DFT results

Formula  Symmetry  Theory  Remark  Result
InNaS2  P2/m  r2SCAN+rVV10  the crystal is unstable  decomposition energy for release of solid S 1.56 eV per S atom
CuS2Sc  P3m1  r2SCAN+rVV10  -  decomposition energy for release of solid S 0.97 eV per S atom; first-stage gravimetric sulfur release capacity 9.3 %
AcLuS3  Cmcm  r2SCAN+rVV10  the crystal is unstable  decomposition energy for release of solid S 3.47 eV per S atom
LaS3Sc  Pnma  r2SCAN+rVV10  -  decomposition energy for release of solid S 2.63 eV per S atom; first-stage gravimetric sulfur release capacity 2.9 %
MoS6SnTa2  P6_322  r2SCAN+rVV10  -  decomposition energy for release of solid S 1.30 eV per S atom; first-stage gravimetric sulfur release capacity 2.1 %
CuRbS3Zr  Cmcm  r2SCAN+rVV10  -  decomposition energy for release of solid S 1.86 eV per S atom; first-stage gravimetric sulfur release capacity 7.1 %